{"compound": "ScInS2", "space_group": "R-3m", "method": "DFT-r2SCAN", "net magnetization [μB per atom]": 0.00}
{"compound": "RhPd8B", "space_group": "P-31m", "method": "DFT-r2SCAN", "net magnetization [μB per atom]": 0.27}